Simulation summary

When a B atom (bonded to 3 C, and to O of the surface) of intact adsorbed BMe3 on pristine α-Al₂O₃(0001) (adsorbate coverage of 0.73 per nm²) is calculated with r²SCAN ΔSCF on r²SCAN+rVV10 geometries (remark: not checked against measurements), the core-level B 1s binding-energy shift (relative to B bonded to 3 C in gaseous BMe3) is -0.80 eV, the initial-state part of the B 1s shift (relative to B bonded to 3 C in gaseous BMe3) is 0.88 eV and the final-state (screening) part of the B 1s shift (relative to B bonded to 3 C in gaseous BMe3) is -1.68 eV.

We ran PBEsol ΔSCF on r²SCAN+rVV10 geometries on a B atom (in BCl2; bonded to 2 Cl, and to O of the surface) of reacted BCl3 (split into BCl2 (on O) and CH3Cl (with CH3 from the slab, with no bond to the surface)) on (101)-oriented α-cristobalite SiO₂ with 4.9 × 10¹⁴ surface OCH₃ groups/cm² (adsorbate coverage of 0.61 per nm²) (remark: not checked against measurements; other products may be lower) and found that its B 1s core-level shift with respect to B bound to 3 Cl atoms in gaseous BCl₃ is -1.92 eV.

When a B atom (bonded to 4 H and B; 1.8 Å above the adsorbate-free surface's top heavy atom) of intact adsorbed B2H6 on pristine β-Si₃N₄(0001) (adsorbate coverage of 0.67 per nm²) is calculated with PBEsol ΔSCF on r²SCAN+rVV10 geometries (remark: not checked against measurements; the surface is metastable, as it has a lower form; at best metastable, as a reacted form is lower), the B 1s core-level shift with respect to B bound to 4 H and another B in gaseous B₂H₆ is -0.05 eV.

We ran r²SCAN ΔSCF on Al on B's site next to a vacancy of N in h-BN (P63/mmc) (at the measured lattice, charge +1, atom: B with 2 N at 1.40 to 1.43 Å, 1.5 Å from the defect) (remark: such values missed their lab check, which had only other elements) and found that its B 1s core-level shift relative to the perfect crystal is 1.22 eV, its initial-state B 1s binding-energy shift with respect to the pristine crystal is 2.17 eV and its ΔEB(B 1s) due to final-state effects (vs. the pristine host) is -0.95 eV.

When the complex formed by substitutional zinc on the gallium site and substitutional boron on the gallium site in AsGa (charge -1, atom: B with 4 As at 2.15 to 2.18 Å, part of the defect) is calculated with PBEsol ΔSCF on r²SCAN geometries (remark: such values missed their lab check, which had only other elements; one k-point can split like atoms by about 0.3 eV), the B 1s binding energy minus that of boron substituting for gallium in charge state 0 is -0.27 eV.

When a B atom (in BF2; bonded to 2 F, and to 2 O of the surface) of reacted BF3 (split into BF2 (on Hf and O) and F (on Hf)) on clean monoclinic HfO₂(001) slab (adsorbate coverage of 0.95 per nm²) is calculated with PBEsol ΔSCF on r²SCAN+rVV10 geometries (remark: not checked against measurements; the surface is metastable, as it has a lower form; other products may be lower), the B 1s core-level shift with respect to B bound to 3 F atoms in gaseous BF₃ is -3.59 eV.

We ran r²SCAN ΔSCF on the complex formed by substitutional hafnium on the aluminum site and substitutional boron on the aluminum site in AlN (charge -1, atom: B with 3 N at 1.66 to 1.67 Å, 1 Al at 2.32 Å and 1 Hf at 2.35 Å, part of the defect) (remark: such values missed their lab check, which had only other elements; the ground state's spin is unsure) and found that its B 1s binding energy minus that of boron substituting for aluminum in charge state 0 is -2.80 eV, its initial-state term of ΔEB(B 1s) (reference: B on the Al site, defect charge 0) is -2.31 eV and its final-state contribution to the B 1s core-level shift relative to B on the Al site in charge state 0 is -0.49 eV.

When B on In's site next to interstitial H in zinc-blende InP (F-43m) (charge +1, atom: B with 3 P at 1.96 Å, part of the defect) is calculated with r²SCAN ΔSCF (remark: such values missed their lab check, which had only other elements; one k-point can split like atoms by about 0.3 eV), the B 1s binding energy minus that of boron substituting for indium in charge state 0 is 0.00 eV, the initial-state term of ΔEB(B 1s) (reference: B on the In site, defect charge 0) is 0.30 eV and the final-state contribution to the B 1s core-level shift relative to B on the In site in charge state 0 is -0.30 eV.

When a B atom (in BCl2; bonded to 2 Cl, and to F of the surface) of reacted BCl3 (split into BCl2F (with F from the slab, with no bond to the surface) and Cl (on Si)) on F/Si(111) (1 ML, one F on each top Si) (adsorbate coverage of 0.87 per nm²) is calculated with PBEsol ΔSCF on r²SCAN+rVV10 geometries (remark: not checked against measurements; an idealized termination; other products may be lower), the B 1s core-level shift with respect to B bound to 3 Cl atoms in gaseous BCl₃ is -0.17 eV.

We ran r²SCAN ΔSCF on r²SCAN+rVV10 geometries on a B atom (bonded to 3 H, and to Si and 2 Ni of the surface) of intact adsorbed BH3 on clean NiSi(010) surface (indexed in Pnma with b as the shortest axis) (adsorbate coverage of 0.89 per nm²) (remark: not checked against measurements; the thin slab distorts; the surface is metastable, as it has a lower form) and found that its EB(B 1s) + Φ(adsorbate-free surface) − EB(B 1s of B bonded to 3 H in gas-phase BH₃) is -4.46 eV, its B 1s binding-energy shift excluding final-state relaxation, with the pre-adsorption surface work function added (reference: B bonded to 3 H in gas-phase BH₃) is 0.35 eV and its final-state (FS) term of the B 1s CLS (ref. B bound to 3 H in BH₃ gas, adsorbate-free surface WF added) is -4.81 eV.

We ran HSE06 ΔSCF on r²SCAN geometries on the complex formed by substitutional calcium on the gallium site and substitutional boron on the gallium site in GaN (charge -1, atom: B with 3 N at 1.46 to 1.56 Å, part of the defect) (remark: such values missed their lab check, which had only other elements) and found that its B 1s binding energy minus that of boron substituting for gallium in charge state 0 is -0.67 eV.